Calculated properties

Si3H8* → SiH3SiHSiH3* + H* step on a CoSi(100) slab with Co/Si termination and 3.2 Me-amd per nm² already adsorbed, 1.56 nm² cell, Me-amd: N,N'-dimethylacetamidinate by RPBE//rev-vdW-DF2 (remark: the layer rearranges into a lower form than its reference; the layer has a lower arrangement that the search missed; the barrier may be far too high, as the path may not begin at the reactant's lowest pose) -> reverse activation energy relative to the separately adsorbed products 1.36 eV
bare monoclinic HfO2(001), surface Hf atom (bonded to 5 O, and to Cl of the adsorbate; 0.9 Å below the adsorbate-free surface's top heavy atom; one of 2 alike) beside intact adsorbed AlCl3, coverage 0.95 per nm² by r²SCAN on r²SCAN+rVV10 geometries (remark: the surface is metastable, as it has a lower form; at best metastable, as a reacted form is lower) -> ground-state Bader charge of Hf 2.59 e, Bader charge on core-ionised Hf, counting the hole's positive charge 2.70 e, spread of the Hf 4f7/2 initial-state shifts across like atoms (highest minus lowest) 0.11 eV
O vacancy near the SiO2/Si0.75Ge0.25(001) interface, Si0.75Ge0.25 coherently strained to Si, 0.4 Å from interface 1 in a-SiO2, coordinated by 2 Si by DFT (r2SCAN) (remark: one site in one model; one charge is only metastable; the same calculation in HSE06 missed its lab check) -> ε(+2/+1) − E_VBM, Si0.75Ge0.25 -0.29 eV, ε(+2/0) − E_VBM, Si0.75Ge0.25 -1.59 eV, ε(+1/0) − E_VBM, Si0.75Ge0.25 -2.89 eV
cleavage of the Si–N bond of the silicon nitride cluster model Si(NH2)2F-NHSiH3 by H3PO4 in aqueous solution, microsolvated by 6 extra waters, 1 mol/L etchant, associative route by r²SCAN-D4/SMD//B3LYP-D4 (remark: this method missed its lab check) -> Gibbs energy ΔG at 25 °C of the third intermediate (an adduct) referenced to infinitely separated reactants -48.1 kJ mol⁻¹, ΔG_TS4 relative to the sum of the isolated reactants (H transfer, T = 25 °C) -57.0 kJ mol⁻¹, Gibbs free energy of the fourth intermediate (adduct) relative to the separated reactants at 25 °C -68.8 kJ mol⁻¹, free energy of intermediate 5 (adduct) at 25 °C with respect to the separated reactants -96.6 kJ mol⁻¹, Gibbs free energy of TS6 (Si-N bond cleavage) relative to the separated reactants at 25 °C -66.9 kJ mol⁻¹, free energy of the product complex with respect to the isolated reactants at 25 °C -91.3 kJ mol⁻¹
Zn on Hf's site near the interface of amorphous HfO2 on amorphous InGaZnO4, 0.5 Å into the amorphous HfO2 from interface 2, at a site bonded to 8 O by DFT (r2SCAN) (remark: one site in one model; the glass itself may hold the carrier; includes a wider rearrangement of the stack; involves a charge at which the stack's own anions bond to each other; not converged with the cell's size; the same calculation in HSE06 missed its lab check) -> E(+2/0) − EV, with EV of amorphous InGaZnO4 0.54 eV
monoclinic ZrO2, substitutional osmium impurity at the zirconium site, charge -3, spin 1/2, about C1 symmetry, nucleus: O with 1 Os at 2.01 Å and 3 Zr at 2.09 to 2.24 Å, 2.01 Å from the atom with the most spin by hybrid DFT (HSE06) (remark: this charge is never the stable one) -> principal component of A(¹⁷O) with the smallest absolute value 6.10 MHz, principal component of A(¹⁷O) with the second-largest magnitude 8.77 MHz, largest-magnitude principal value of the ¹⁷O hyperfine tensor -15.0 MHz, A_iso^core(¹⁷O) 4.99 MHz
(Ca, Nb) co-doped monoclinic HfO2 (P21/c) with 6.25% Ca and 12.5% Nb on the cation sites, fully relaxed, single Hf26Nb4Ca2O64 SQS by DFT (r2SCAN) (remark: not checked against measurements) -> shortest cell edge in the pseudocubic setting 5.116 Å, pseudocubic lattice parameter bpc, with apc ≤ bpc ≤ cpc 5.187 Å, longest pseudocubic lattice parameter 5.287 Å
H interstitial near the Al2SiO5/GaN(0001) interface, depth 3.3 Å in amorphous Al2SiO5 from interface 2 (N-polar (000-1) GaN/a-Al2SiO5), q = +1: bonded to 1 O, q = -1: bonded to 2 Al by TASK (remark: one site in one model; shallow levels aren't counted; includes a wider rearrangement of the stack) -> stable charge state q at EF = EV (GaN) 1 e, most stable defect charge when the Fermi energy is at the bottom of the GaN conduction band -1 e
bare Ir(111), ordered monolayer of the phosphonic acid C12H11O3P (R-PO(OH)2 → RPO3H* + ½ H2, R = biphenyl-4-yl), 5.24 molecules per nm², 2 per cell by optB88-vdW on rev-vdW-DF2 geometries (remark: this kind of calculation missed its lab check; such changes were mostly too negative; noisy by about 0.05 eV) -> work function shift relative to the uncoated surface -3.23 eV
reaction Ru(CH2CHCH2)2(cod)* → Ru(CH2CHCH2)(CH2CCH2)(cod)* + H* on Ru(0001) precovered with 7.5 O per nm², 1.59 nm² cell, cod: 1,5-cyclooctadiene by rev-vdW-DF2 -> C-H separation at the saddle point for the dissociating bond 1.66 Å, ν_imag of the transition state (magnitude, slab frozen) 857 1/cm, net QTAIM charge on the adsorbate in the transition state 0.18 e, ΔE_ZPE‡ for the forward reaction -0.16 eV
thermal ALD of RhAl on Al/Rh-terminated RhAl(110) from [RhCl(PF3)2]2, then Al(N(CH3)2)3, then H2, doses: 10 Pa for 2 s then 100 Pa for 10 s then 100 Pa for 10 s, with 5 s purges by a mean-field microkinetic model on RPBE//rev-vdW-DF2 (worse than guessing on published processes) (remark: this model missed its lab check; the window may not be saturated; growth from the precursor alone may be false; a dose's limit may be the assumed depth at some temperatures) -> lower limit of the ALD temperature window (scanned from 50 to 400 °C) 350 °C
glassy In2O3, In atom (bonded to 6 O at 2.12 to 2.23 Å) (the lower in coupling of 2 such), melt-quench model no. 6, without defects by r²SCAN with semicore states (remark: such values missed their lab check, which had only other elements; a learned potential made the glass; the sign means little, as η is near 1) -> quadrupole coupling constant C_Q of ¹¹⁵In -140 MHz
amorphous Ga2O3, Ga atom (bonded to 4 O; 3.96 Å from the defect) at an O vacancy holding two H (charge 0; as two H on metals; the missing O was bonded to 3 Ga; nearest metals Ga at 1.8 Å, Ga at 1.9 Å, Ga at 2.0 Å, Ga at 2.8 Å and Ga at 3.2 Å) by DFT (r2SCAN) (remark: such values missed their lab check; a learned potential made the glass; the sign means little, as η is near 1) -> ⁷¹Ga quadrupole coupling constant (C_Q) -8.5 MHz, electric field gradient asymmetry parameter 0.98
TS of the protolysis In(CH3O)2(CH3)(g) + CH3OH(g) → In(CH3O)3(g) + CH4(g), via the spin-singlet route by ωB97X-D3(BJ) -> r_H–C (forming bond) 1.40 Å, Mayer bond order of the incipient H···C bond 0.49
dissociation of adsorbed MoF6 into MoF5* and F* on Si-terminated Mo3Si(110) bearing 3.0 N(CH3)2 per nm², surface cell area 1.35 nm² by harmonic transition-state theory on r²SCAN+rVV10//rev-vdW-DF2 (remark: the same calculation in rev-vdW-DF2 missed its lab check on clean surfaces' barriers; the layer rearranges into a higher form than its reference, and a lower one may exist; any barrier to entering the layer is left out; may be too fast, as any rise to the separated fragments isn't counted) -> log10(reaction probability per collision from the gas) at 300 °C, site blocking by the layer ignored 0.0
α-AlF3(01-12) with an added AlF3 monomer, reaction Al* + 3 F* + 3 H2O(g) → Al(OH)3(g) + 3 HF(g) at the added Al atom (originally bonded to 5 F), 1.92 nm² surface cell by r²SCAN+rVV10 (remark: this method missed its lab check on which materials etch) -> overall reaction energy, normalized per atom removed 4.96 eV
amorphous Al2SiO5, reaction Si-O + H2 → Si-H + H-O of one molecule with one Si-O bond, at one 1.61 Å bond picked for a low product, with the attacked Si bonded to 4 O, and the leaving O to 1 Si and 1 Al at an angle of 113° to the bond by r²SCAN+rVV10 (remark: a learned potential made the glass; other bonds change too; the highest of 2 saddles) -> zero-point energy correction to the transition-state energy relative to the free gas and the empty glass 0.09 eV
SiH3Cl adsorbed on Ni/Si-terminated NiSi(111) precovered with 1.9 acac per nm², 1.54 nm² cell, acac: acetylacetonate by RPBE//rev-vdW-DF2 (remark: the same calculation in rev-vdW-DF2 missed its lab check on clean surfaces) -> adsorption energy E_ads (negative = bound) 0.23 eV
the reaction NbCl5* → NbCl4* + Cl* on Si-terminated NbSi2(10-12) precovered with 3.3 N(CH3)2 per nm², 1.53 nm² cell by harmonic transition-state theory on rev-vdW-DF2 (remark: this method missed its lab check on clean surfaces' barriers; the layer rearranges into a higher form than its reference, and a lower one may exist; the saddle has no imaginary mode on a rigid slab; the surface itself rearranges; the search may have missed a lower arrangement of the layer; may be too fast, as any rise to the separated fragments isn't counted) -> base-10 logarithm of the forward reaction rate constant in s⁻¹ at 200 °C 10.8, base-10 logarithm of the forward reaction rate constant in s⁻¹ at 300 °C 11.1, base-10 logarithm of the forward reaction rate constant in s⁻¹ at 400 °C 11.3
GaN, complex formed by a beryllium interstitial defect and a substitutional aluminum impurity at the gallium site, charge +2, Cs symmetry, local vibrational mode: the 6th highest of 10 found about its light atoms, in a phonon gap by DFT (r2SCAN) (remark: further local modes may be missing) -> fraction of the mode's kinetic energy localized on the defect's Be atom 0.31, kinetic energy distribution (KED) fraction for the more strongly contributing of 2 N atoms located 1.67 Å from the defect Be 0.28, proportion of the vibrational mode's kinetic energy carried by an N neighbour 1.67 Å away from the Be of the defect (lesser share of 2 such neighbours) 0.09, mode kinetic energy fraction on N at 1.68 Å from the defect's Be 0.09, greater of the fractional contributions to the mode kinetic energy from the 2 Ga neighbours 2.26 Å away from the Be of the defect 0.05, squared amplitude of the normalised mass-weighted eigenvector on a Ga atom 2.26 Å from the defect Be, smaller of 2 such values 0.04
amorphous InGaZnO_x (In/Ga/Zn molar ratio 1/2/1), O atom (bonded to 2 In, 1 Ga and 1 Zn; 2.66 Å from the defect) at an O vacancy (charge +2; the missing O was bonded to 1 In and 2 Ga; nearest metals In at 2.4 Å, Ga at 2.4 Å, Zn at 2.7 Å, Zn at 2.8 Å and Zn at 3.0 Å) by LAK on r²SCAN geometries (remark: such values missed their lab check; a learned potential made the glass) -> oxygen-17 quadrupolar coupling C_Q 2.49 MHz
slab model of the monoclinic Hf0.5Zr0.5O2 (001) surface (P21/c, free-standing, 6 cation layers), Hf and Zr planes in alternation, 2×1 cell, bare slab, 1 Sr substituted for Hf and 1 O vacancy per 53 Å² cell, dopants in the next-to-surface cation layer of the pre-doping lower-vacuum-level face by r²SCAN+rVV10 (remark: not checked against measurements; includes a lasting rearrangement of the host) -> mean Δ bond vector, doped vs undoped, cation layer 1 from the face with the higher undoped vacuum level 0.01 Å, mean Δ bond vector, doped vs undoped, cation layer 2 from the face with the higher undoped vacuum level 0.02 Å, mean Δ bond vector, doped vs undoped, cation layer 3 from the face with the higher undoped vacuum level 0.05 Å, mean Δ bond vector, doped vs undoped, cation layer 4 from the face with the higher undoped vacuum level 0.14 Å, mean Δ bond vector, doped vs undoped, cation layer 5 from the face with the higher undoped vacuum level 0.57 Å, mean Δ bond vector, doped vs undoped, cation layer 6 from the face with the higher undoped vacuum level 0.81 Å
W2C [P-31m], chlorine interstitial defect, p(Cl2) = 1 bar, compound formation neglected by PBEsol on rescaled r²SCAN geometries (remark: not checked against measurements) -> log10 of the equilibrium concentration of dissolved Cl in atoms per host atom at 100 °C -76.4, log10 of the equilibrium concentration of dissolved Cl in atoms per host atom at 400 °C -44.9, log10 of the equilibrium concentration of dissolved Cl in atoms per host atom at 800 °C -30.1
3C-SiC [F-43m], Ag on Si's site, net spin 2 μB at charge +1 and 3 μB at charge 0 by DFT (r2SCAN) (remark: such values missed their lab check) -> lattice relaxation energy in charge state +1, starting from the relaxed structure of charge state 0 0.15 eV, SHR in charge state +1, from the geometry of charge state 0 1.8, ħΩ (charge +1, +1/0 configuration coordinate) 56 meV, lattice relaxation energy in charge state 0, starting from the relaxed structure of charge state +1 0.17 eV, SHR in charge state 0, from the geometry of charge state +1 2.2, ħΩ (charge 0, +1/0 configuration coordinate) 60 meV